| compound | space group | theory | result |
|---|---|---|---|
| Au₂CoY₈ | No. 12 | r2SCAN | average distance between Au and its 9 nearest neighbours 3.142 Å |
| Ca4Cd3AuZn8 | Cm | PBEsol | average distance between Au and its 9 nearest neighbours 2.847 Å; average distance between Cd and its 9 nearest neighbours 2.909 Å |